Calculations on MnSe (Pmc2_1, No. 26) with LDA yield a lattice constant a of 3.947 Å, a lattice constant b of 6.601 Å, a lattice constant c of 6.610 Å, a density of 5.164 g/cm³, a mean distance to the nearest neighbour of 2.399 Å and a shortest distance from Se to its first shell of neighbours of 2.399 Å. When MnSe (Fm-3m) is measured, the density is 5.55 g/cm³ (288 K).
Calculations on BaSrZr2O6 (Amm2, No. 38) with LDA yield a volume of 14.1 Å³ per atom.
With PBE, we obtain for TiSe (P6_3/mmc, No. 194) (on the lattice of TiTe) a mean distance to the nearest neighbour of 2.793 Å and a mean distance from the Se site to its 6 nearest neighbours of 2.793 Å.
Calculations on PbSe (Fm-3m) (on the lattice of PbS) with PBE (remark: without LO-TO splitting) yield a highest zone-center phonon frequency of 76 cm⁻¹. Experiment gives unstrained PbSe (Fm-3m) a zone-centre TO phonon of 44 cm⁻¹ (300 K).
With LDA, we obtain for RbInSiO4 (P63) (remark: doubtful: it includes the strain energy of another functional's geometry) a formation energy of -2.41 eV per atom.
Calculations on TaPtSe4 (P2/m) with PBE+D3(BJ) yield a volume of 21.7 Å³ per atom.
With HSE06, we obtain for Be2Zn3Se2Te3 (R3m, No. 160) a theoretical band gap of 1.78 eV.
With MACE-MPA-0 (machine-learned potential), we obtain for B2 RuSi (on the lattice of RuAl) a bulk modulus of 178 GPa.
With PBE0@PBE, we obtain for wurtzite MgTe a theoretical smallest direct gap of 3.905 eV. Measurements on it find a band gap of 3.49 eV (β, wurtzite, direct).
Calculations on Zn2SSe (R3m, No. 160) (+1.5% uniaxial strain along [1-100]) with Stillinger-Weber (force field) yield a volume of 21.5 Å³ per atom.
Calculations on Mg6CoNi2 (P2, No. 3) (+2% biaxial strain in the (001) plane) with LDA yield a density of states within about 0.4 eV of the Fermi level of 0.698 states/eV per atom, a spin polarisation near the Fermi level of -5.59 % and a largest spin moment on one atom of 0.577 μB.
With PBEsol, we obtain for AgAu4Sn (P-6m2) a density of 15.41 g/cm³, a mean distance to the nearest neighbour of 2.744 Å, a lattice constant a of 4.742 Å, a lattice constant c of 5.614 Å and a mean distance from the Sn site to its 11 nearest neighbours of 2.941 Å.
With PBE, we obtain for double perovskite ScPb2SbO6 a density of 8.247 g/cm³, a mean distance to the nearest neighbour of 2.182 Å, a lattice constant a of 8.170 Å and a mean distance from the Sb site to its 6 nearest neighbours of 1.992 Å. When it is measured, a = 8.105 Å (double perovskite).
With HSE06, we obtain for SnSiO4 (Cmmm) (+0.5% biaxial strain in the (010) plane) a theoretical smallest direct gap of 3.549 eV.
Calculations on BaCaMg2Zn2 (Amm2, No. 38) (-1% biaxial strain in the (100) plane) with PBE yield a volume of 26.2 Å³ per atom.
Calculations on a sheet of Bi3SbS3Te3 (+1% biaxial strain in its plane) with HSE06@PBE (remark: doubtful) yield an electron affinity of 4.86 eV.
Calculations on ScAg2Cd (Fm-3m, No. 225) with r2SCAN yield a density of states within about 0.2 eV of the Fermi level of 0.604 states/eV per atom and a mean Fermi velocity of 5.438 10⁵ m/s.
Calculations on Ti2Si3C5 (P3m1, No. 156) with PBE0 yield a theoretical smallest direct gap of 2.655 eV.
Calculations on InGa4AlAs6 (P3m1) with PBE yield a formation energy of -0.33 eV per atom.
With HSEsol, we obtain for a sheet of InTe a theoretical smallest direct gap of 2.398 eV.
With PET-OMat-S (machine-learned potential), we obtain for Al4P3As (Amm2) (-2.4% biaxial strain in the (001) plane) an energy relative to the unstrained cell of 9.765 meV/atom and a mean in-plane stress, positive in tension of -3.089 GPa.
Calculations on YCd4SbO4 (P4/mmm, No. 123) (at 2.5 GPa) with PET-OMAD-S (machine-learned potential) yield a lowest optical phonon at the zone centre (negative if imaginary) of 42.71 cm⁻¹.
With PW91, we obtain for Co3NiSi8 (R-3m) (+3% biaxial strain in the (0001) plane, other dimensions held) a density of states within about 0.4 eV of the Fermi level of 0.322 states/eV per atom.
With PET-OMat-S+D3(BJ) (machine-learned potential), we obtain for Sb2S3 (R-3m) (+2.4% biaxial strain in the (0001) plane) an energy relative to the unstrained cell of 6.661 meV/atom and a mean in-plane stress, positive in tension of 1.845 GPa.